{"compound": "fluorinated monoclinic HfO2(-111), with 18.3 F per nm²", "system": "ligand transfer F* + SiCl3(CH3) → Cl* + SiFCl2(CH3), which hands Cl to a top Hf atom (originally bonded to 5 F and 3 O), 1.31 nm² cell", "method": "r2SCAN+rVV10", "remark": "the product has a lower form; the starting site has a lower form; the surface is metastable, as it has a lower form", "bond distance of the new Cl–Hf bond in the final state [Å]": 2.61}